First-principles data

Task: estimate the DFT-r2SCAN result for LaGaTiO₅ in C2/c, #15 (remark: has imaginary modes).
Answer: most imaginary phonon frequency -27 cm-1 and highest phonon frequency 823 cm-1

Task: estimate the r²SCAN+U result for SrNiRu₂O₈ in C2/m, #12 (remark: has imaginary modes).
Answer: most imaginary phonon frequency -82 cm-1, highest phonon frequency 874 cm-1 and highest longitudinal phonon frequency at gamma 874 cm-1

Q: What does DFT-r2SCAN give for Cs₂CdFe(CN)₆ in Fm3̄m, #225 (remark: has imaginary modes)?
A: The most imaginary phonon frequency is -57 cm-1 and the highest phonon frequency is 2195 cm-1.

Q: What does r²SCAN+U give for CsFe(SeO₄)₂ in P3̄m1, #164 (remark: has imaginary modes)?
A: The most imaginary phonon frequency is -128 cm-1 and the highest phonon frequency is 998 cm-1.

Task: estimate the r²SCAN+U+rVV10 result for FeMoO4Cl in P4/nmm (remark: has imaginary modes).
Answer: most imaginary phonon frequency -38 cm-1 and highest phonon frequency 991 cm-1

Task: estimate the r²SCAN+U+rVV10 result for MnCrCl₆ in C2, #5 (remark: has imaginary modes).
Answer: most imaginary phonon frequency -48 cm-1, highest phonon frequency 385 cm-1 and highest longitudinal phonon frequency at gamma 381 cm-1

Q: What does r²SCAN+rVV10 give for InGaP₂S₈ in P222, #16 (remark: has imaginary modes)?
A: The most imaginary phonon frequency is -16 cm-1, the highest phonon frequency is 586 cm-1 and the highest longitudinal phonon frequency at gamma is 582 cm-1.

Q: What does r²SCAN+rVV10 give for Ba₂HfZrS₆ in Fm3̄m, #225 (remark: has imaginary modes)?
A: The most imaginary phonon frequency is -97 cm-1 and the highest phonon frequency is 471 cm-1.

Task: estimate the DFT-r2SCAN result for Sr₂AuO₂F in R3̄m, #166 (remark: has imaginary modes).
Answer: most imaginary phonon frequency -36 cm-1, highest phonon frequency 622 cm-1 and highest longitudinal phonon frequency at gamma 622 cm-1

Q: What does r²SCAN+U give for SrFe₃(CO₃)₄ in R3, #146 (remark: has imaginary modes)?
A: The most imaginary phonon frequency is -191 cm-1.

Q: What does r²SCAN+U give for K2NaMoF6 in Fm-3m (remark: has imaginary modes)?
A: The most imaginary phonon frequency is -76 cm-1, the highest phonon frequency is 564 cm-1 and the highest longitudinal phonon frequency at gamma is 563 cm-1.

Task: estimate the DFT-r2SCAN result for Zn₂SnF₆ in P3̄1m, #162 (remark: has imaginary modes).
Answer: most imaginary phonon frequency -32 cm-1, highest phonon frequency 441 cm-1 and highest longitudinal phonon frequency at gamma 440 cm-1

Q: What does DFT-r2SCAN give for Ba₂InRuO₆ in P3̄m1, #164 (remark: has imaginary modes)?
A: The most imaginary phonon frequency is -80 cm-1 and the highest phonon frequency is 796 cm-1.

Task: estimate the r²SCAN+U result for K₃CdNi₂F₉ in P3̄m1, #164 (remark: has imaginary modes).
Answer: most imaginary phonon frequency -39 cm-1 and highest phonon frequency 550 cm-1

Q: What does DFT-r2SCAN give for Pd₂F₅ in C2/c, #15 (remark: has imaginary modes)?
A: The most imaginary phonon frequency is -401 cm-1.

Task: estimate the r²SCAN+rVV10 result for β-MgC₂O₄·2H₂O in Fddd, #70 (remark: has imaginary modes).
Answer: most imaginary phonon frequency -70 cm-1, highest phonon frequency 3607 cm-1 and highest longitudinal phonon frequency at gamma 3607 cm-1